Calculated properties

EuAuGe (Imm2); DFT (r2SCAN); computed band gap: 0.00 eV
CsNaSnTe5 (I4/mcm); DFT (r2SCAN); computed band gap: 0.77 eV
Li5PrO4 (C2/m); hybrid DFT (HSE06) (remark: 4f levels left out); computed band gap: 5.39 eV
Tl3As (Pm-3m); DFT (r2SCAN); computed band gap: 0.00 eV